First-principles data

YMg2Pd5 in I4/mmm was studied in DFT (r2SCAN), where its spectral bandwidth of optical hyperbolicity equals 0.00 eV, its chroma √(a*² + b*²) equals 4.6, its color coordinate L* equals 76, its color coordinate a* equals 2, its b* equals -4 and its lowest plasma energy ħω_p over all polarisations equals 4.24 eV.
Within r²SCAN+rVV10, Zr3Bi2Sb in Cmcm is found to have a spectral bandwidth of optical hyperbolicity of 0.00 eV, a chroma √(a*² + b*²) of 3, a color coordinate L* of 76, a color coordinate a* of 0.00, a b* of 3 and a lowest plasma energy ħω_p over all polarisations of 2.18 eV.
Cu3Li2 in I4/mmm was studied in DFT (r2SCAN), where its spectral bandwidth of optical hyperbolicity equals 0.00 eV, its chroma √(a*² + b*²) equals 17, its color coordinate L* equals 88, its color coordinate a* equals 5, its b* equals 16 and its lowest plasma energy ħω_p over all polarisations equals 5.43 eV.
Within DFT (r2SCAN), Pa3Ni2B2N3 in I4/mmm is found to have a spectral bandwidth of optical hyperbolicity of 0.00 eV, a chroma √(a*² + b*²) of 8, a color coordinate L* of 74, a color coordinate a* of 2, a b* of 7 and a lowest plasma energy ħω_p over all polarisations of 2.11 eV.
CrB-type VB was studied in DFT (r2SCAN), where its spectral bandwidth of optical hyperbolicity equals 0.00 eV, its chroma √(a*² + b*²) equals 5, its color coordinate L* equals 75, its color coordinate a* equals 5, its b* equals 1 and its lowest plasma energy ħω_p over all polarisations equals 3.49 eV.
Y3Ni4Ga4 in Immm was studied in DFT (r2SCAN), where its spectral bandwidth of optical hyperbolicity equals 0.00 eV, its chroma √(a*² + b*²) equals 7, its color coordinate L* equals 79, its color coordinate a* equals 0.00, its b* equals 7 and its lowest plasma energy ħω_p over all polarisations equals 2.78 eV.
MnMoV6 in R-3m was studied in DFT (r2SCAN), where its spectral bandwidth of optical hyperbolicity equals 0.00 eV, its chroma √(a*² + b*²) equals 2, its color coordinate L* equals 80, its color coordinate a* equals 1, its b* equals 2 and its lowest plasma energy ħω_p over all polarisations equals 4.29 eV.
SnCu2Te3 in Imm2 was studied in r²SCAN+rVV10, where its spectral bandwidth of optical hyperbolicity equals 0.00 eV, its chroma √(a*² + b*²) equals 6, its color coordinate L* equals 65, its color coordinate a* equals -3, its b* equals -5 and its α_sol (flat surface) equals 63 %.
Within DFT (r2SCAN), InRhSc4 in F-43m is found to have a spectral bandwidth of optical hyperbolicity of 0.00 eV, a chroma √(a*² + b*²) of 5, a color coordinate L* of 78, a color coordinate a* of -2, a b* of 5 and a lowest plasma energy ħω_p over all polarisations of 1.05 eV.
Within DFT (r2SCAN), NiAs-type PdSb is found to have a spectral bandwidth of optical hyperbolicity of 0.00 eV, a chroma √(a*² + b*²) of 11, a color coordinate L* of 87, a color coordinate a* of -2, a b* of 11 and a lowest plasma energy ħω_p over all polarisations of 6.77 eV.
Zr3InN2 in P6_3/mmc was studied in DFT (r2SCAN), where its spectral bandwidth of optical hyperbolicity equals 0.00 eV, its chroma √(a*² + b*²) equals 4, its color coordinate L* equals 81.5, its color coordinate a* equals 3, its b* equals 3 and its lowest plasma energy ħω_p over all polarisations equals 2.64 eV.
Ni5Ge3 in C2/c was studied in DFT (r2SCAN), where its spectral bandwidth of optical hyperbolicity equals 0.00 eV, its chroma √(a*² + b*²) equals 10, its color coordinate L* equals 75, its color coordinate a* equals 2, its b* equals 10 and its lowest plasma energy ħω_p over all polarisations equals 3.22 eV.